Computed values

Task: estimate the r2SCAN-D4//ωB97X-D3(BJ) result for the gas-phase dissociative electron attachment e⁻ + HfCpCl → HfCp + Cl⁻ (remark: not checked against measurements; a ground state's spin is unsure).
Answer: thermochemical threshold Eth(0 K) 2.01 eV